Task: estimate the PBEsol result for Ca2ZrTiO6 in #123 (remark: doubtful).
Answer: hole eff. mass (directional harmonic avg.) 1.446 mₑ

Q: What does rev-vdW-DF2 give for HfZr2PtSe8 in P2/m?
A: The cell volume per atom is 23.8 Å³/atom.